First-principles data

| crystal | symmetry | system | method | remark | surface energy [J/m2] |
|---|---|---|---|---|---|
| Zn2SiO4 | I-42d | (110) surface, 7.5 Å film | rigid-ion Morse (force field) | - | 1.41 |
| Al2PAs | R-3m | (11-20) surface, 5.5 Å film | MACE-MPA-0 (machine-learned potential) | - | 0.79 |
| (100) ordered Si$_{1.5}$Ge$_{0.5}$C surface | I$\bar{4}$m2, #119 | 9.8-Å-thick slab | PET-OMat-S (machine-learned potential) | - | 1.09 |
| (11$\bar{2}$0) α-GeTe surface | - | 22.9-Å-thick slab | PBE | doubtful: it includes the strain energy of another functional's geometry | 0.24 |
| FeCo2Pd2 | C2/m | (001) surface, 10.4 Å film | PET-OMat-S (machine-learned potential) | - | 1.80 |
| (11$\bar{2}$0) W$_2$MoN$_3$ surface | P$\bar{6}$m2, #187 | 8.5-Å-thick slab | SevenNet-l3i5 (machine-learned potential) | - | 1.69 |
| HfTa2O6 | I4/mmm | (100) surface, 5.3 Å film | revPBE | doubtful: it includes the strain energy of another functional's geometry | 1.39 |
| hexagonal La2O3 | P-3m1 | (0001) surface, 6.0 Å film | PBEsol | - | 0.78 |
| (100) NiCu surface | C2/m, #12 | 8.1-Å-thick slab | revPBE | doubtful: it includes the strain energy of another functional's geometry | 1.70 |
| (001) B1 ZnO surface | - | 10.7-Å-thick slab | PW91 | doubtful: it includes the strain energy of another functional's geometry | 0.53 |
| (11$\bar{2}$0) MgSiN$_2$ surface | R3m, #160 | 9.3-Å-thick slab | r2SCAN | doubtful: it includes the strain energy of another functional's geometry | 1.08 |
| (010) GaTaO$_4$ surface | Pmc2$_1$, #26 | 5.0-Å-thick slab | PBE | - | 0.28 |
| (110) Ti$_2$ZrCN$_2$ surface | I4mm, #107 | 4.4-Å-thick slab | PBEsol | - | 1.70 |
| (100) Mg$_5$CdO$_6$ surface | C2/m, #12 | 13.9-Å-thick slab | PBE | - | 2.17 |
| (11$\bar{2}$0) SrPtAs surface | P6$_3$/mmc, #194 | 4.3-Å-thick slab | PET-OMAD-S (machine-learned potential) | - | 0.83 |
| (001) scheelite-type AgO$_4$I surface | - | 11.7-Å-thick slab | PBE | doubtful: it includes the strain energy of another functional's geometry | 0.06 |